DFT results

compound  system  method  remark  result
slab model of the tetragonal HfO2 (110) surface (P42/nmc, free-standing, 6 cation layers)  indexed in a 3.6 × 3.6 × 5.2 Å basis, double-sided NH3 adsorption, 2 per side per 26 Å² cell  r2SCAN+rVV10  not checked against measurements; it may have no barrier to the lower form; sensitive to the arrangement of H; only metastable; the k-mesh can miss a band edge  χ (bulk CBM, two-surface average) 0.36 eV
freestanding ZrO2 membrane with (001) faces and 6 cation layers, derived from the polar oIII polymorph (Pca2_1)  polar c axis, 2 NH3 adsorbed on each surface per 27 Å² cell, surfaces labeled by the as-cut polarization  one-shot HSE06 on r2SCAN+rVV10 orbitals and geometries  not checked against measurements; the lowest empty level may be a vacuum state; the film left that phase as it relaxed, and what it became depends on the search; sensitive to the arrangement of H; the k-mesh can miss a band edge  E_ea (negatively polarised face) 0.56 eV; calculated electronic band gap (counting any surface states) 4.56 eV
a free-standing (101) film of 4 cation layers cut from anatase (I41/amd) TiO2  2×1 cell, with 1 × (O replaced by 2 Cl) on each face per 39 Å² cell  r2SCAN+rVV10  not checked against measurements; the k-mesh can miss a band edge  χ (bulk CBM, two-surface average) 6.25 eV
a free-standing (110) film of 4 cation layers cut from non-polar orthorhombic (Pbcn) Hf0.5Zr0.5O2  indexed on a 5.0 × 5.7 × 5.2 Å cell, Hf and Zr in alternate planes, with 2 H2O taken up on each face per 39 Å² cell  r2SCAN+rVV10  not checked against measurements; sensitive to the arrangement of H; the k-mesh can miss a band edge  χ (bulk CBM, two-surface average) 2.21 eV